crystal, symmetry, functional, remark, mixing energy relative to MgHgO2 and CaHgO2 in the R-3m structure [meV/atom]
Hg3Mg2CaO6, C2/m, LDA, doubtful: it includes the strain energy of another functional's geometry, 13.43